First-principles data

Task: estimate the r²SCAN result for RhGaCu2O4 in R-3m.
Answer: clamped-ion permittivity ε∞ computed with the r2SCAN functional 7.31

Q: What does r²SCAN give for CuSe2Br in P2_1/c?
A: The clamped-ion permittivity ε∞ computed with the r2SCAN functional is 8.10.

Task: estimate the r²SCAN result for Zn2Li3NaCl8 in P2_1/m.
Answer: clamped-ion permittivity ε∞ computed with the r2SCAN functional 2.78

Task: estimate the r²SCAN result for PdCs2P2 in Cmcm.
Answer: clamped-ion permittivity ε∞ computed with the r2SCAN functional 6.67

Task: estimate the r²SCAN result for Ti2SrBaO6 in R3m.
Answer: clamped-ion permittivity ε∞ computed with the r2SCAN functional 5.50
Experiment gives Ba0.5Sr0.5TiO3 (alloy, Pm-3m) an electronic permittivity of 5.43 (298 K, square of refractive index, film deposited at 25% OMR, refractive index squared).

Task: estimate the r²SCAN result for Na2KBP2 in P4_2/mnm.
Answer: clamped-ion permittivity ε∞ computed with the r2SCAN functional 4.44

Q: What does r²SCAN give for cotunnite-type SrH2 in Pnma?
A: The clamped-ion permittivity ε∞ computed with the r2SCAN functional is 3.80.

Q: What does r²SCAN give for LaCsO2 in P6_3/mmc?
A: The clamped-ion permittivity ε∞ computed with the r2SCAN functional is 3.85.

Task: estimate the r²SCAN result for RhLiRb2Br6 in P-3m1.
Answer: clamped-ion permittivity ε∞ computed with the r2SCAN functional 3.61

Task: estimate the r²SCAN result for AuCuH2S2 in P2/c.
Answer: clamped-ion permittivity ε∞ computed with the r2SCAN functional 5.74

Q: What does r²SCAN give for HgICl in I2_12_12_1?
A: The clamped-ion permittivity ε∞ computed with the r2SCAN functional is 4.44.